DFT results

At the r2SCAN+rVV10 level, a surface Mo atom (bonded to 10 Mo, and to N of the adsorbate; 0.1 Å above the adsorbate-free surface's top heavy atom) beside intact adsorbed HNEt2 on clean (110) surface of molybdenum (coverage 0.89 per nm²) shows a lower end of the Mo–Mo bond-length range of 2.71 angstrom, a longest Mo–Mo bond length of 3.17 angstrom and a Mo–N(ads) bond length of 2.33 angstrom.